With PBEsol on rescaled r2SCAN geometries, we obtain for (111) cleavage through a layer of substitutional Sn on Cu sites in Cu (space group Fm-3m) (1 Sn per primitive in-plane unit cell (planar density 18.09 × 10¹⁴ cm⁻²), electrically neutral cell, fracture plane between layers originally 2.06 Å apart) (remark: not checked against measurements) a change in rigid work of separation per Sn atom relative to the pure crystal of -0.60 eV, an ideal cleavage strength (rigid separation, estimated at the opening where the r2SCAN stress peaks) of 9.37 GPa and an estimated change in peak cohesive stress (σ_max − σ_max,pure)/σ_max,pure at the r2SCAN peak-traction opening of -60.4 %.